First-principles data

clean W(110), reaction Ru(tmm)(CO)3 → C7H5O3Ru* + H* (by C-H scission; Ru(tmm)(CO)3 = tricarbonyl(trimethylenemethane)ruthenium) at a full inhibitor layer of ethanol (bound by EtOH → C2H5O* + ½ H2; 6.7 per nm²), 1.48 nm² supercell
functional: optB88-vdW//r2SCAN+rVV10
remark: not checked against measurements; the inhibitors move aside, over an unknown barrier; the top may be a constrained point on the way into the layer
saddle-point energy relative to the isolated reactants: 2.55 eV
change in transition-state energy on inhibition, inhibited minus uninhibited, most favourable site on each surface: 7.14 eV

amorphous HfO2 with 6.7 OH per nm², reaction O-H* + Si(nPr)Cl3 → O-Si(nPr)Cl2* + HCl (Si(nPr)Cl3 = trichloro(propyl)silane), 1.19 nm² cell, gas at 10 Pa
functional: transition-state theory on HSE06-D3(BJ)//r2SCAN+rVV10
remark: r2SCAN+rVV10 missed its lab check on sticking probabilities; a higher saddle may lie on the way; one patch of a glass that a learned potential made; other bonds change too; the saddle may be that of another motion
base-10 logarithm of the reverse rate coefficient in s⁻¹ at 250 °C: 4.5
log10 γ (γ = reaction probability per collision) at 250 °C: -0.2

amorphous MoO3 with 4.1 OH/nm² (model of the native oxide on Mo), reaction O-H* + Ru(EtCp)2 → O-Ru(EtCp)* + EtCpH (Ru(EtCp)2 = bis(ethylcyclopentadienyl)ruthenium) at a full inhibitor layer of bis(dimethylamino)dimethylsilane (bound by SiMe2(NMe2)2 + H* → SiC4H12N* + C2H7N; 2.0 per nm²), less one molecule per cell,, 1.46 nm² supercell
functional: rev-vdW-DF2//r2SCAN+rVV10
remark: not checked against measurements; from a constrained structure, not a true saddle; one patch of a glass that a learned potential made; the adsorbed precursor is ionized, so this holds only at about one per cell
ETS − EIS, with the adsorbed state as initial state (IS): 1.80 eV

clean (100) surface of TiN, reaction [C6H5O3P]H* + Ru(EtCp)2 → [C6H5O3P]Ru(EtCp)* + EtCpH (Ru(EtCp)2 = bis(ethylcyclopentadienyl)ruthenium) at a full inhibitor layer of phenylphosphonic acid (bound by PhPO3H2 → PC6H6O3* + ½ H2; 4.5 per nm²), 1.78 nm² supercell
functional: r2SCAN+rVV10
remark: not checked against measurements; from a constrained structure, not a true saddle; its electronic state is in doubt
ETS − EIS, with the adsorbed state as initial state (IS): 7.18 eV

clean Co(0001), reaction Ru(tmm)(CO)3 → Ru(tmm)(CO)2* + CO* (Ru(tmm)(CO)3 = tricarbonyl(trimethylenemethane)ruthenium) at a full inhibitor layer of butanal (bound by butanal → C4H7O* + ½ H2; 6.1 per nm²), less one molecule per cell,, 1.47 nm² supercell
functional: r2SCAN+rVV10
remark: not checked against measurements; a spectator ligand has slipped on or left its metal; the inhibitors move aside, over an unknown barrier; the reference layer relaxed to a lower form
reaction energy from the separated reactants to the adsorbed products: 1.07 eV

amorphous SiO2 with 4.1 OH/nm², tris(cyclopentadienyl)lanthanum adsorbed on a full inhibitor layer of (dimethylamino)trimethylsilane (bound by SiMe3(NMe2) + H* → SiC3H9* + C2H7N; 2.8 per nm²), 1.45 nm² supercell
functional: optB88-vdW//r2SCAN+rVV10
remark: not checked against measurements; one patch of a glass that a learned potential made; the slab has a lower form
adsorption energy for molecular (undissociated) adsorption, negative if favourable: -1.10 eV

distorted cubic TaN(100), bare, reaction aniline → NHPh* + H* (by N-H scission, with the H going to the surface's N), 1.54 nm² supercell
functional: rev-vdW-DF2//r2SCAN+rVV10
remark: not checked against measurements; a structure isn't fully relaxed; its electronic state is in doubt; the ideal slab's distortion is peculiar to this cell
adsorbed-product state energy with respect to the isolated reactants (with annealing of the surface): -1.63 eV

4H-SiC(0001), with one OH on each top Si atom, reaction O-H* + Hf(MeCp)2Me(OMe) → O-Hf(MeCp)2Me* + MeOH (Hf(MeCp)2Me(OMe) = methoxo(methyl)bis(methylcyclopentadienyl)hafnium), 0.98 nm² cell
functional: ωB97M-V//r2SCAN+rVV10
remark: not checked against measurements; on the hexagonally stacked one of this polytype's two terraces
energy of the separated products relative to the separated reactants: 0.46 eV

clean Mo(110), reaction HfCp2Me2 → C12H15Hf* + H* (by C-H scission; HfCp2Me2 = bis(cyclopentadienyl)dimethylhafnium), 1.12 nm² supercell
functional: r2SCAN+rVV10
remark: this method missed its lab check on barriers; a lower path may exist; other bonds change too; the adsorbed molecule has a nearly broken bond; the saddle may be that of another motion
ETS − EIS, with the adsorbed state as initial state (IS): 1.10 eV

clean Cu(111), reaction HfCp(OMe)3 → Hf(C5H5)(OMe)2* + OMe* (HfCp(OMe)3 = (cyclopentadienyl)trimethoxohafnium) at a full inhibitor layer of acetic acid (bound by AcOH → C2H3O2* + ½ H2; 6.7 per nm²), less one molecule per cell,, 1.48 nm² supercell
functional: optB88-vdW//r2SCAN+rVV10
remark: not checked against measurements; the inhibitors move aside, over an unknown barrier
saddle-point energy relative to the isolated reactants: 0.13 eV
ETS − EIS, with the adsorbed state as initial state (IS): 1.07 eV
change in transition-state energy on inhibition, inhibited minus uninhibited, most favourable site on each surface: 0.50 eV
reaction energy from the separated reactants to the adsorbed products: -0.88 eV

bare Ru(0001) versus dried amorphous SiO2, with strained, exposed Si and 1.4 free OH per nm², initial uptake of bis(cyclopentadienyl)ruthenium with no inhibitor, 10 Pa precursor partial pressure
functional: transition-state theory on r2SCAN+rVV10 (no better than guessing on published processes)
remark: this method missed its lab check on sticking probabilities; first steps on ideal surfaces, not a film's selectivity; one patch of a glass that a learned potential made; the limits are for a further step that takes 1 s or no time; the slab has a lower form; this approach missed its lab check on selectivity; uptake on Ru(0001) may be too high
lower limit of log10 of the uptake rate on Ru(0001) over that on dried SiO2 (150 °C): 7.5
lower limit of log10 of the uptake rate on Ru(0001) over that on dried SiO2 (250 °C): 6.9
lower limit of log10 of the uptake rate on Ru(0001) over that on dried SiO2 (350 °C): 6.5
upper limit of log10 of the uptake rate on Ru(0001) over that on dried SiO2 (150 °C): 17.0
upper limit of log10 of the uptake rate on Ru(0001) over that on dried SiO2 (250 °C): 16.8
upper limit of log10 of the uptake rate on Ru(0001) over that on dried SiO2 (350 °C): 15.6

clean Ru(0001), reaction [C5H14NSi]* + Ta(NtBu)(NMe2)3 → NMe2* + [C5H14NSi]Ta(NtBu)(NMe2)2* (Ta(NtBu)(NMe2)3 = (tert-butylimido)tris(dimethylamido)tantalum) at a full inhibitor layer of (dimethylamino)trimethylsilane (bound by SiMe3(NMe2) → SiC5H14N* + ½ H2; 1.9 per nm²), 1.57 nm² supercell
functional: optB88-vdW//r2SCAN+rVV10
remark: not checked against measurements; from a constrained structure, not a true saddle
ETS − EIS, with the adsorbed state as initial state (IS): 3.04 eV